First-principles data

| formula | symmetry | theory | result |
|---|---|---|---|
| Mg3IrO6 | R-3, #148 | r2SCAN | Curie temp. 127 K; mean-field estimate of the ordering temperature 171 K; ΘCW -222 K; magnon bandwidth W 33 meV |
| ZrCo5B2 | Immm, #71 | r2SCAN | bare conduction-electron plasma energy Ep 3.53 eV; minimum Drude plasma frequency over polarization directions 2.96 eV; lowest plasmon energy 19.59 eV; Q_LSP (−ε′/ε″) at 633 nm 0.00; αs (opaque sample) 38 %; fraction of daylight transmitted by a 10-nm-thick film 18 % |
| Ba2Zn2GeSi | P-6m2 | r2SCAN | Ba 5p orbital occupancy per atom 6.0; occupied Ba 5p band center relative to the Fermi level -13.71 eV; Zn 3d orbital occupancy per atom 10; occupied Zn 3d band center relative to the Fermi level -7.34 eV; Ge 4s orbital occupancy per atom 1.7; occupied Ge 4s band center relative to the Fermi level -8.07 eV |
| KZnPuCl6 | P-31c, #163 | r²SCAN+rVV10 | n-type DOS effective mass 14 m_0; effective DOS Nc (T = 300 K) 1.4e+21 cm^-3; energy offset of the next same-spin conduction band 0.00 eV; separation between Ec↑ and Ec↓ 1.64 eV; valence-band density-of-states effective mass 25 m_0; effective density of states in the valence band at 300 K 3.1e+21 cm^-3 |
| K3Sc3SnS8 | R-3m, #166 | r²SCAN shifted to the HSE06 gap | theoretical E_onset − Eg 0.09 eV; absorption threshold for vertical transitions at α = 10 μm⁻¹ 3.19 eV; absorption coefficient at 589 nm from direct transitions 1.3 per μm; η_max of an ideal 0.5 μm thick solar cell (direct transitions only) 23.7 % |
| Yb3SbBr3 | Pm-3m, #221 | r²SCAN+rVV10 | plasma frequency 0.41 eV; r.m.s. Fermi speed 1.93 ×10⁵ m/s; bulk resistivity × electron mean free path 675 ×10⁻¹⁶ Ω m² |
| NiScPa2S5 | Cmc21, #36 | r2SCAN | magnetization 0.020 T; spin polarization at EF 16 % |
| TiMnCo2 | P4/mmm, #123 | r2SCAN | logarithmic volume derivative of the magnetic moment 0.93; K 169 GPa |
| Pb2MnSnBr8 | P2/m | r²SCAN+U+rVV10 | distance to the convex hull 56 meV atom⁻¹; ρ 5.14 g/cm^3; DFT+SOC formation energy -0.943 eV per atom |
| SrY5In6 | Immm, #71 | r2SCAN | Y 4d orbital occupancy per atom 2.1; occupied Y 4d band center relative to the Fermi level -1.98 eV; In 5s orbital occupancy per atom 1.2; occupied In 5s band center relative to the Fermi level -5.79 eV; In 5p orbital occupancy per atom 2.3; occupied In 5p band center relative to the Fermi level -2.09 eV |
| K3PtF7 | P4/mbm, #127 | r²SCAN with spin–orbit coupling | r2SCAN Eg w/ SOC 3.12 eV |
| K2Hf(PO4)2 | P-3, #147 | r2SCAN | B/G ratio 1.71; longitudinal acoustic velocity 4.69 km/s; shear sound velocity 2.69 km/s; average elastic wave velocity vm 2.99 km/s; TD 353 K; amorphous limit of the lattice thermal conductivity 0.88 W m-1 K-1 |
| NiTa2Te2O10 | P-1 | r²SCAN+U | elastic stiffness constant C44 63.2 GPa; elastic stiffness constant C55 49.8 GPa; elastic stiffness constant C66 64.6 GPa; elastic stiffness constant C14 8.8 GPa; elastic stiffness constant C15 -0.7 GPa; elastic stiffness constant C16 -11.3 GPa |
| Y6Mg23Sb | Fm-3m | r2SCAN | first-neighbor distance r(Mg–Mg) 2.93 Å; Y–Sb nearest-neighbor distance 3.02 Å |
| CH6Br3HgP | P1 | r²SCAN+rVV10 | distance to the convex hull 4 meV atom⁻¹; E_coh per atom 2.86 eV per atom; ρ 3.87 g/cm^3; DFT+SOC formation energy -0.325 eV per atom |
| C7H8N2O4S | P-1, #2 | r²SCAN+rVV10 | distance to the convex hull 376 meV atom⁻¹; E_coh per atom 4.65 eV per atom; ρ 1.72 g/cm^3 |